Within rVV10+SOC, Ir3MnSc2 (P-3m1, trigonal) is found to have a total magnetic moment per atom of 0.7 μ_B/atom.
Within LDA, CoO (F-43m, cubic) (spins tetrahedral) is found to have a total magnetic moment per atom of 0.0 μ_B/atom.